DFT results

compound	space group	method	result
barium hexafluoronickelate(IV)	R3̄	PBEsol+U	elastic constant C33 61.07 GPa; elastic constant C44 11.34 GPa; Poisson's ratio (Hill average) 0.343; longitudinal speed of sound in a polycrystal 2.928 km/s; transverse speed of sound in a polycrystal 1.431 km/s; elastic Debye temperature 199.3 K
Mg3InN3	P4/mmm	HISS	elastic constant C33 295.7 GPa; elastic constant C44 22.60 GPa; Poisson's ratio (Hill average) 0.356; longitudinal speed of sound in a polycrystal 5.910 km/s; transverse speed of sound in a polycrystal 2.794 km/s; elastic Debye temperature 403.5 K
Hg₂Zn₄S₅Se	R3m	CAM-B3LYP	elastic constant C33 134.9 GPa; elastic constant C44 26.20 GPa; Poisson's ratio (Hill average) 0.314; longitudinal speed of sound in a polycrystal 4.407 km/s; transverse speed of sound in a polycrystal 2.297 km/s; elastic Debye temperature 271.0 K
Mo4SiC2P	P-6m2	PBEsol	elastic constant C33 375.6 GPa; elastic constant C44 126.0 GPa; Poisson's ratio (Hill average) 0.326; longitudinal speed of sound in a polycrystal 6.899 km/s; transverse speed of sound in a polycrystal 3.509 km/s; elastic Debye temperature 504.6 K
BaMgPt₂Zn	I4̄m2	HSE06	elastic constant C33 114.8 GPa; elastic constant C44 33.28 GPa; Poisson's ratio (Hill average) 0.331; longitudinal speed of sound in a polycrystal 3.459 km/s; transverse speed of sound in a polycrystal 1.737 km/s; elastic Debye temperature 207.3 K
MgCdGe₂As₄	I4̄	PBEsol	elastic constant C33 73.83 GPa; elastic constant C44 36.80 GPa; Poisson's ratio (Hill average) 0.302; longitudinal speed of sound in a polycrystal 4.395 km/s; transverse speed of sound in a polycrystal 2.339 km/s; elastic Debye temperature 267.0 K
ZrVAs	I4/mmm	PBEsol	elastic constant C33 274.9 GPa; elastic constant C44 81.53 GPa; Poisson's ratio (Hill average) 0.311
Pt5Se6Te4	P3m1	rVV10	elastic constant C33 53.12 GPa; elastic constant C44 28.95 GPa; Poisson's ratio (Hill average) 0.274